Computed values

- Sn5Se3Te2 (R-3m, rhombohedral), in the unit cell of Ge5Se3Te2: r²SCAN average nearest-neighbor distance 2.854 Å, mean distance between the tin site and the 6 closest atoms 2.881 Å